With HSE06, we obtain for HfTa<sub>2</sub>TiSi<sub>2</sub> in Pmc2<sub>1</sub>, #26 a heat of formation of -0.7 eV/atom.
With r2SCAN, we obtain for copper substituting for cadmium (site 1 of 2) in MgCd<sub>2</sub>Zn<sub>3</sub>O<sub>6</sub> in Pm, #6 (1 of 4 replaced) a net spin magnetic moment per cell of 1 Bohr magnetons and a maximum local spin moment of 0.651 Bohr magnetons.